According to r2SCAN meta-GGA, Cl4 H1 Na5 (C2/m) has a mean electron effective mass of 0.68 electron masses.

At the r2SCAN meta-GGA level, In1 P1 Rb1 (C2/m) shows a mean electron effective mass of 0.34 electron masses.

At the WC level, Cu2CdSiS4 (I-42m) shows a mean electron effective mass of 0.17 electron masses.

At the DFT-LDA level, Bi1 Cl6 Li2 Rb1 (R-3) shows a mean electron effective mass of 0.92 electron masses.

According to optB88-vdW, a sheet of HfZrS2Se2 (Pm) (2 layers) (remark: doubtful) has a mean electron effective mass of 0.45 electron masses.

At the TM level, Rb3LaCl6 (C2/m) shows a mean electron effective mass of 0.53 electron masses.

According to DFT (PBEsol), As1 P2 Rb6 Tl3 (C2) (remark: doubtful) has a mean electron effective mass of 0.39 electron masses.

According to DFT-LDA, Cs2K2Mg4SbAs3 (I4mm) has a mean electron effective mass of 0.12 electron masses.

At the r2SCAN+rVV10 level, Sb1 Sc1 Se3 (R3m) (remark: doubtful) shows a mean electron effective mass of 0.66 electron masses.

According to r2SCAN+SOC, Cd1 S2 Se3 Zn4 (R3m) has a mean electron effective mass of 0.14 electron masses.

At the HLE17 level, Ac4 Br3 Cl1 O4 (I4mm) shows a mean electron effective mass of 0.70 electron masses.

According to SG4, F1 La1 O4 Te1 (C2/m) has a mean electron effective mass of 0.98 electron masses.

According to DFT-LDA, Hf1 O8 Si1 Ti2 (Imm2) has a mean electron effective mass of 1.57 electron masses.

According to r2SCAN meta-GGA, Ba6 O8 Ti1 (Fm-3m) (remark: doubtful: two programs disagree under PBEsol) has a mean electron effective mass of 0.65 electron masses.

At the r2SCAN meta-GGA level, O15 Sb4 Sr5 (P-3m1) (remark: doubtful: the gap is so narrow that the bands may be inverted) shows a mean electron effective mass of 0.25 electron masses.

According to DFT-LDA, Ba1 S12 Sr1 (C2) has a mean electron effective mass of 0.82 electron masses.